DFT results

HISS run on Mg on Ga's site with added H near the interface of amorphous Al2O3 on amorphous InGaZnO4, 2.3 Å into the amorphous InGaZnO4 from interface 1 (remark: one site in one model; includes a wider rearrangement of the stack; the same calculation in HSE06 missed its lab check) finished: +2/0 CTL referenced to the VBM of amorphous InGaZnO4 = 1.86 eV
TASK run on N on O's site near the interface of amorphous SiO2 on amorphous InGaZnO4 (model 2), 6.4 Å into the amorphous InGaZnO4 from interface 1 (remark: one site in one model; a metastable level in HSE06; the glass itself may hold the carrier; the same calculation in HSE06 missed its lab check) finished: 0/-1 CTL referenced to the VBM of amorphous InGaZnO4 = 0.40 eV